First-principles data

PBEsol on r2SCAN+rVV10 geometries gives a slab model of the orthorhombic Pca21 HfO2 (100) surface (free-standing, 6 cation layers) (polar axis c, with 2 × (O replaced by NH) on each face per 25 Å² cell) (remark: not checked against measurements; the bare film is only metastable) an energy change from the bare film (per O replaced by NH, taking up NH3 and giving off H2O, negative if favorable) of 0.953 eV.